## copper nickel silicide (CuNi2Si) (space group I4/mcm, #140), at the lattice parameters of PtNi2Si
DFT-HSE06 results
calculated bandgap: 0.00 eV